Calculated properties

crystal  symmetry  method  electron effective mass [electron masses]
LiZrIrGe  F$\bar{4}$3m, No. 216  vdW-DF-cx  0.47
Cs$_2$K$_2$ZnAs$_2$  R$\bar{3}$m, No. 166  DFT-PBEsol  0.25
CsCdP  P6$_3$/mmc, No. 194  DFT-PBEsol  0.05
CsNaCdSe$_2$  I$\bar{4}$m2, No. 119  SCAN+rVV10  0.21
Rb$_2$TeO$_4$  I4/mmm, No. 139  LAK  0.63
CsAgSi$_2$  P4$_2$/mmc, No. 131  DFT-r2SCAN  0.29
BaLaBS$_4$  C2/m, No. 12  DFT-r2SCAN  0.91
CsYCdCl6  P312  DFT-r2SCAN  0.83